HfTiZrSn (P4mm, no. 99), in the HfTiNbSn lattice by PBEsol+DMFT → largest lasting moment of a d shell in the paramagnet 0.228 μB, largest instantaneous moment of a d shell 1.663 μB, mass enhancement of the quasiparticles 1.084
Ga₂AlN₂P (P3m1, no. 156), -1% isotropic strain within the (112̄0) plane by PBEsol (remark: doubtful) → resistivity at 300 K 45.5 μΩ cm
B20 RuSi, -2% isotropic strain within the (111) plane by r2SCAN (remark: without LO-TO splitting) → highest zone-center phonon 469 cm-1
LiGaTe₂ (P3m1, no. 156) by PBEsol → volume 26.3 Å³/atom
Sr₄Bi₂O (I4mm, no. 107) by HSE06 (remark: doubtful: it includes the strain energy of another functional's geometry) → formation energy -1.60 eV/atom
ScBiO₃ (C2/m, no. 12) by PBEsol → theoretical band gap 2.22 eV
VCo₃Ga₄ (P4/mmm, no. 123) by r2SCAN (remark: without LO-TO splitting) → highest zone-center phonon 282 cm-1
SiSn₃O₈ (C2/m, no. 12) by PET-OMAD-S (machine-learned potential) → bulk modulus 202 GPa